Calculated properties

With PBEsol, we obtain for Mn8Sn in I4/mmm (+2% uniaxial strain along [001]) a density of states within about 0.2 eV of the Fermi level of 1.176 states/eV per atom, an energy relative to the unstrained cell of 2.764 meV/atom and a uniaxial stress, positive in tension of 3.907 GPa. With PBEsol, we obtain for ZrTe in Fm-3m a density of states within about 0.2 eV of the Fermi level of 1.012 states/eV per atom, a mean Fermi velocity of 5.812 10⁵ m/s, a shear modulus (Hill average) of 24.17 GPa, a Young's modulus (Hill average) of 66.90 GPa, an energy relative to the P-6m2 structure of 432.3 meV/atom and a Poisson's ratio (Hill average) of 0.384. Calculations on Ag<sub>2</sub>Al in Cmcm with r2SCAN+SOC yield a density of states within about 0.2 eV of the Fermi level of 0.264 states/eV per atom. With PBEsol+SOC, we obtain for YPd<sub>2</sub>Sn<sub>2</sub> in I4/mmm a density of states within about 0.2 eV of the Fermi level of 0.535 states/eV per atom. Calculations on Ti2TaMn3 in P4/mmm with WC yield a density of states within about 0.2 eV of the Fermi level of 0.862 states/eV per atom. With r2SCAN, we obtain for SrRu<sub>2</sub>Ga<sub>5</sub> in Immm (in the SrCo<sub>2</sub>Ga<sub>5</sub> lattice) a density of states within about 0.2 eV of the Fermi level of 0.474 states/eV per atom. With AM05, we obtain for HfBi<sub>2</sub>Sb in Cmc2<sub>1</sub> a density of states within about 0.2 eV of the Fermi level of 0.494 states/eV per atom. With HSE12s, we obtain for Ca<sub>8</sub>Co in Fm-3m (+1.5% strain applied along the [110] axis) (remark: doubtful) a density of states within about 0.2 eV of the Fermi level of 0.619 states/eV per atom. With vdW-DF, we obtain for RhNiAgTi<sub>3</sub> in Amm2 a density of states within about 0.2 eV of the Fermi level of 1.362 states/eV per atom. With LDA, we obtain for CrSeS in P3m1 (in the VSeS lattice) a density of states within about 0.2 eV of the Fermi level of 1.099 states/eV per atom, a mean Fermi velocity of 2.197 10⁵ m/s, a spin polarisation near the Fermi level of 46.33 % and a largest spin moment on one atom of 1.509 μB. With PBEsol, we obtain for NbO in Pm-3m (+0.75% uniaxial strain along [111]) a density of states within about 0.2 eV of the Fermi level of 0.377 states/eV per atom, an energy relative to the unstrained cell of 0.611 meV/atom and a uniaxial stress, positive in tension of 2.238 GPa. With LDA, we obtain for Cu<sub>4</sub>MnTe<sub>4</sub> in I-42m a density of states within about 0.2 eV of the Fermi level of 0.448 states/eV per atom, a spin polarisation near the Fermi level of 36.70 % and a largest spin moment on one atom of 3.545 μB. Calculations on NiSi in Pmmn (+2.25% shear strain between [001] and [010]) with r2SCAN yield a density of states within about 0.2 eV of the Fermi level of 0.259 states/eV per atom, a mean Fermi velocity of 6.137 10⁵ m/s, an energy relative to the unstrained cell of 2.460 meV/atom and a shear stress of 3.093 GPa. Calculations on hcp Hf with WC+SOC yield a density of states within about 0.2 eV of the Fermi level of 0.865 states/eV per atom and a mean Fermi velocity of 3.344 10⁵ m/s. With optB88-vdW, we obtain for Nb<sub>8</sub>Re in I4/mmm (under an applied pressure of 4 GPa) a density of states within about 0.2 eV of the Fermi level of 1.097 states/eV per atom. With r2SCAN+SOC, we obtain for NpPd<sub>2</sub>Si<sub>2</sub> in I4/mmm (remark: not the ground state) a density of states within about 0.2 eV of the Fermi level of 0.875 states/eV per atom, a largest spin moment on one atom of 3.537 μB and a largest orbital moment on one atom, in size of 1.588 μB.